Computed values

* K2NaScF6 [No. 87]: DFT (LDA) calculated electronic band gap 6.76 eV
* Pt4Ni3Ga(100) [No. 139], slab thickness = 5.8 Å: DFT-HSE06 calculated electronic band gap 0.00 eV
* Pb2PdCl6(001) [No. 14], slab thickness = 16.1 Å: DFT-r2SCAN calculated electronic band gap 1.71 eV
* Pd2InSb(001) [No. 14], slab thickness = 15.4 Å: DFT-r2SCAN calculated electronic band gap 0.00 eV
* Mo2W2Cr9 [No. 160]: DFT-HSE06 calculated electronic band gap 0.00 eV
* Ti4Pd [I4/mmm], (001) surface, 8.5 Å film: DFT-HSE06 calculated electronic band gap 0.00 eV
* NiAu4Cu5 [P4/mmm], (110) surface, 8.2 Å film: DFT-HSE06 calculated electronic band gap 0.00 eV
* In4AlAs5 [No. 8]: r2SCAN+rVV10 calculated electronic band gap 0.46 eV
* CdCo2F6 [P-31m], (10-10) surface, 4.5 Å film: HSEsol calculated electronic band gap 4.01 eV
* BeHg2PbS4 [No. 111]: DFT-HSE06 calculated electronic band gap 0.89 eV
* Hf2CoGe2(100) [No. 127], slab thickness = 12.4 Å: DFT-r2SCAN calculated electronic band gap 0.00 eV
* BaSO4(001) [No. 62], slab thickness = 3.6 Å: DFT-HSE06 calculated electronic band gap 5.91 eV